Crystal & Symmetry & System & Functional & Change of the net moment by a vacancy [μB] \\
\hline
Hf3CrC3 & Cm & neutral Va_C center & DFT-r2SCAN & 1.69 \\
LiNi15Th16N32 & I4/m & neutral N vacancy & DFT-r2SCAN & 0.00 \\
aluminum arsenate (AlAsO4) & Cmmm & neutral Va_O center & DFT-r2SCAN & 0.00 \\
Li5GaAs2S & I-4m2 & neutral Va_S center & r²SCAN+rVV10 & 0.00 \\
Y4AgHg3 & Im-3m & neutral Va_Hg center & DFT-r2SCAN & 0.00 \\
double perovskite LiBa2OsO6 & - & neutral Va_O center & r²SCAN+U & 2 \\
RbBa7Zr8O24 & Pm-3m & neutral Va_O center & DFT-r2SCAN & 0.00 \\
Pb3CuRu4O14 & R-3m & neutral Va_O center & DFT-r2SCAN & 0.32 \\
Ca2TeSe & P63/mmc & neutral Se vacancy & r²SCAN+rVV10 & 0.00 \\
Sc3V2Mn4N3 & I4/mmm & neutral Va_N center & DFT-r2SCAN & 0.62 \\
NaCa3GeSe3 & I-43m & neutral Se vacancy & DFT-r2SCAN & 0.00 \\
Sc2In(AsO4)3 & Imma & neutral Va_O center & DFT-r2SCAN & 0.00 \\
Sn3GeTe4 & R3m & neutral Te vacancy & r²SCAN+rVV10 & 0.00 \\
Cu8WMo3Te16 & P-4m2 & neutral Va_Cu center & r²SCAN+rVV10 & 0.00 \\
La4CuAl3O12 & R-3c & neutral Va_O center & DFT-r2SCAN & -2 \\
Zr2BN & Cmcm & neutral Va_N center & DFT-r2SCAN & 0.00 \\
BeCo2Al6O12 & P-3m1 & neutral O vacancy & r²SCAN+U & 0.00 \\
Ca2Hg2N & R-3m & neutral Va_N center & r²SCAN+rVV10 & 0.00 \\
MgV2Si4O10(OH)F & P-1 & neutral Si vacancy & r²SCAN+U & 2 \\
Ca8As2S5 & Cmc21 & neutral Va_S center & DFT-r2SCAN & 0.00 \\
Hf3GeO2(AsO4)4 & Cm & neutral O vacancy & DFT-r2SCAN & 0.00 \\
GdNi3 & P63/mmc & neutral Va_Ni center & DFT-r2SCAN & 1.11 \\
LaB3N & I4/mmm & neutral Va_N center & DFT-r2SCAN & 0.00 \\
ThCN & C2/m & neutral Va_N center & DFT-r2SCAN & 0.00 \\